Simulation summary

We ran N12 on the Lu2Pt(010) surface [Pnma] (slab thickness = 9.2 Å) and found that its WF is 2.9 eV. We ran HISS on the Sr2CaIn2As4(110) surface [C2/m] (slab thickness = 8.1 Å) (remark: doubtful: it includes the strain energy of another functional's geometry) and found that its specific surface energy is 0.7 J/m2.